Simulation summary

## clean W(110) surface, reaction Hf(NMe2)4 → C8H23HfN4* + H* (by C-H scission; Hf(NMe2)4 = tetrakis(dimethylamido)hafnium) at a full inhibitor layer of (dimethylamino)dimethyl(3,3,3-trifluoropropyl)silane (bound by SiMe2(C2H4CF3)(NMe2) → SiC6H13NF3* + CH3*; 1.3 per nm²), 1.48 nm² slab cell, gas phase at 10 Pa
transition-state theory on r²SCAN+rVV10 results
remark: not checked against measurements; an unconfirmed saddle; assumes that the H is carried off; the inhibitors move aside, over an unknown barrier; with estimated vibrations
log10 of the net rate per site in s⁻¹, ignoring competing reactions (150 °C): 1.0
log10 of the net rate per site in s⁻¹, ignoring competing reactions (250 °C): -0.5
log10 of the net rate per site in s⁻¹, ignoring competing reactions (350 °C): -1.5

## amorphous SiO2 surface with an OH density of 4.1 nm⁻², reaction O-[C6H15Si]* + HfCl4 → O-HfCl3* + [C6H15Si]Cl at a full inhibitor layer of (tert-butyl)(dimethylamino)dimethylsilane (bound by SiMe2(tBu)(NMe2) + H* → SiC6H15* + C2H7N; 2.1 per nm²), less one molecule per cell,, 1.45 nm² slab cell, gas phase at 10 Pa
transition-state theory on HSE06-D3(BJ)//r²SCAN+rVV10 results
remark: not checked against measurements; one patch of a glass that a learned potential made; the slab has a lower form; with estimated vibrations
log10 of the net rate per site in s⁻¹, ignoring competing reactions (150 °C): -14.9
log10 of the net rate per site in s⁻¹, ignoring competing reactions (250 °C): -11.4
log10 of the net rate per site in s⁻¹, ignoring competing reactions (350 °C): -9.7